Compound	Symmetry	Case	Method	Result
orthorhombic NaCoPd$_{2}$Si$_{2}$ (sodium cobalt palladium silicide)	Imm2	-	GGA-PBE	V/N 15.6 A^3/atom
lithium tetrabromoaluminate	P-4m2	-	PBE+D3(BJ)	calculated lowest direct band-gap energy E$_{dir}$ 0.710 eV
MgCd2HgSe4	Pmm2	-3% uniaxial strain along [010]	GGA-PBE	calculated lowest direct band-gap energy E$_{dir}$ 0.435 eV
trigonal HfTe$_{2}$ (hafnium telluride)	P$\bar{3}$m1	+1.2% uniaxial strain along [0001]	rev-vdW-DF2	DOS within ~0.2 eV of E$_{F}$ 0.243 states/eV per atom; mean magnitude of the group velocity on the Fermi surface 4.291 10⁵ m/s; E$_{strained}$ − E$_{unstrained}$ 0.448 meV atom⁻¹; tension-positive uniaxial stress 0.340 GPa